Simulation summary

crystal & symmetry & system & functional & remark & result \\
\hline
Y3ScO6 & R-3 & (21-34) surface & G₀W₀@r²SCAN, with the vacuum from r²SCAN & about 0.3 eV less on a face of like energy & G₀W₀ ionization energy (IE) of the lowest-energy facet 6.81 eV; G0W0 electron affinity of the most stable surface 0.00 eV \\
BiGaO$_3$ & R$\bar{3}$ & (0001) slab & band alignment in G0W0 (on r²SCAN's bands) & - & G₀W₀ ionization energy (IE) of the lowest-energy facet 5.58 eV; electron affinity from one-shot GW 1.13 eV \\